Computed values

Q: What does LC-ωPBE-D3(BJ)/SMD//B3LYP-D4 give for Si-Si bond cleavage in SiH$_2$(OH)-SiH$_3$ (a cluster model of silicon) by NH$_2$O⁻ in aqueous solution (associative pathway, 3 additional explicit waters, etchant concentration 1 mol/L) (remark: this method missed its lab check)?
A: The Gibbs energy of the product complex relative to the separated reactants (25 °C) is -94.3 kJ/mol.

Q: What does r2SCAN-D4/SMD//B3LYP-D4 give for the NH$_3$-assisted hydrolysis of the Si–Si bond in the silicon cluster model SiH(OH)$_2$-SiH$_3$ in aqueous solution (associative pathway, 3 additional explicit waters, etchant concentration 1 mol/L) (remark: this method missed its lab check)?
A: The Gibbs energy of the product complex relative to the separated reactants (25 °C) is -108.4 kJ/mol.

Q: What does ωB97M-V/SMD//B3LYP-D4 give for the aqueous cleavage of the Si-N bond of Si(NH2)3-NH2 (a cluster model of silicon nitride) by acid hydrolysis with H3O⁺ (2 further explicit waters, etchant at 1 mol/L, associative path) (remark: this method missed its lab check)?
A: The Gibbs energy of the product complex relative to the separated reactants (25 °C) is -151.7 kJ/mol.

Q: What does LC-ωPBE-D3(BJ)/SMD//B3LYP-D4 give for the aqueous cleavage of the Si-Si bond of SiF3-Si(SiH3)2GeH3 (a cluster model of SiGe) by OH⁻ (3 further explicit waters, etchant at 1 mol/L, associative path) (remark: this method missed its lab check)?
A: The Gibbs energy of the product complex relative to the separated reactants (25 °C) is -150.1 kJ/mol.

Q: What does PBE0-D3(BJ)/SMD//B3LYP-D4 give for Ge-O bond breaking in the cluster Ge(GeH$_3$)$_2$(OH)-OGeH$_3$, modelling the native oxide of germanium, by H$_3$PO$_4$ in aqueous solution (associative pathway, 3 additional explicit waters, etchant concentration 1 mol/L) (remark: this method missed its lab check)?
A: The Gibbs energy of the product complex relative to the separated reactants (25 °C) is -9.5 kJ/mol.

Q: What does LC-ωPBE-D3(BJ)/SMD//B3LYP-D4 give for the aqueous cleavage of the Si-O bond of SiF3-OAl(OH)2(H2O) (a cluster model of a silicate of Al) by acid hydrolysis with H3O⁺ (3 further explicit waters, etchant at 1 mol/L, associative path) (remark: this method missed its lab check; includes the metal's uptake of water; the metal may hold too few waters; forms with a further bridge, which can be much lower, were left out)?
A: The Gibbs energy of the product complex relative to the separated reactants (25 °C) is 3.1 kJ/mol.

Task: estimate the PBE0-D3(BJ)/SMD//B3LYP-D4 result for the silicon nitride wet-etch step in which H2O cleaves the Si-N bond of the model cluster SiF$_3$-N(SiH$_3$)$_2$ in aqueous solution (no further explicit waters, etchant at 1 mol/L, associative path) (remark: this method missed its lab check).
Answer: Gibbs energy of the product complex relative to the separated reactants (25 °C) -14.6 kJ/mol

Task: estimate the ωB97M-V/C-PCM//B3LYP-D4 result for the aqueous-phase HF attack that cleaves the Hf–O bond of the Hf-silicate model cluster Hf(OSiH$_3$)$_2$(OH)-OSiH$_3$ (3 additional explicit water molecules, 1 M etchant, pathway in which the metal first binds the incoming group) (remark: this method missed its lab check; includes the metal's uptake of water; the metal may hold too few waters; forms with a further bridge, which can be much lower, were left out).
Answer: Gibbs energy of the product complex relative to the separated reactants (25 °C) -88.1 kJ/mol

Q: What does PBE0-D3(BJ)/SMD//B3LYP-D4 give for rupture of the Si-O bond in the BSG cluster model Si(OH)$_3$-OB(OH)$_2$ by HF with H$_3$PO$_4$ (aq) (associative reaction path, 1 M etchant as a preformed complex, 3 added explicit waters) (remark: this method missed its lab check)?
A: The Gibbs energy of the product complex relative to the separated reactants (25 °C) is -9.0 kJ/mol.

Task: estimate the ωB97M-V/SMD//B3LYP-D4 result for the Ge-Ge bond-breaking step in germanium etching by aqueous F⁻ (cluster model Ge(GeH$_3$)(OH)$_2$-GeH$_3$) (no further explicit waters, etchant at 1 mol/L, associative path) (remark: this method missed its lab check; with so few waters the separated reactants lie too high, so the etchant seems too reactive).
Answer: Gibbs energy of the product complex relative to the separated reactants (25 °C) -13.0 kJ/mol

Task: estimate the PBE0-D3(BJ)/SMD//B3LYP-D4 result for the aqueous cleavage of the In-N bond of In(OH)F(H2O)-NHIn(OH)2(H2O) (a cluster model of InN) by HF2⁻ (3 further explicit waters, etchant at 1 mol/L, a path on which the metal first binds the new group) (remark: this method missed its lab check; includes the metal's uptake of water; the metal may hold too few waters; forms with a further bridge, which can be much lower, were left out).
Answer: Gibbs energy of the product complex relative to the separated reactants (25 °C) -49.6 kJ/mol

Task: estimate the ωB97M-V/SMD//B3LYP-D4 result for aqueous Si–Ge hydrolysis (cluster: SiH$_2$(OH)-GeH$_3$, model for: SiGe, reagent: H2O, assisting species: NH$_3$) (associative pathway, 3 additional explicit waters, etchant concentration 1 mol/L) (remark: this method missed its lab check).
Answer: Gibbs energy of the product complex relative to the separated reactants (25 °C) -61.2 kJ/mol

Q: What does LC-ωPBE-D3(BJ)/SMD//B3LYP-D4 give for the aqueous cleavage of the In-Sb bond of In(OH)2(H2O)-SbH2 (a cluster model of InSb) by H3PO4 (3 further explicit waters, etchant at 1 mol/L, a path on which the metal first binds the new group) (remark: this method missed its lab check; includes the metal's uptake of water; the metal may hold too few waters)?
A: The Gibbs energy of the product complex relative to the separated reactants (25 °C) is -16.1 kJ/mol.

Q: What does PBE0-D3(BJ)/SMD//B3LYP-D4 give for Si–N scission by H$_3$PO$_4$(aq) at Si(NH$_2$)$_2$-NH in cyclo-Si(NH$_2$)$_2$NH(SiH$_2$NH)$_3$ (Si3N4 cluster model) (associative pathway, 3 additional explicit waters, etchant concentration 1 mol/L) (remark: this method missed its lab check)?
A: The Gibbs energy of the product complex relative to the separated reactants (25 °C) is -98.7 kJ/mol.

Task: estimate the r2SCAN-D4/SMD//B3LYP-D4 result for the reaction in water of the H$_2$PO$_4$⁻ anion with the silicon nitride model compound Si(NH$_2$)(OH)$_2$-NH$_2$ to break the Si–N bond (associative pathway, 3 additional explicit waters, etchant concentration 1 mol/L) (remark: this method missed its lab check).
Answer: Gibbs energy of the product complex relative to the separated reactants (25 °C) -83.6 kJ/mol

Q: What does ωB97M-V/SMD//B3LYP-D4 give for the aqueous-phase HF attack that cleaves the Zr–O bond of the Zr-silicate model cluster ZrF$_3$-OSi(OH)$_3$ (3 additional explicit water molecules, 1 M etchant, pathway in which the metal first binds the incoming group) (remark: this method missed its lab check; includes the metal's uptake of water; the metal may hold too few waters; forms with a further bridge, which can be much lower, were left out)?
A: The Gibbs energy of the product complex relative to the separated reactants (25 °C) is -89.9 kJ/mol.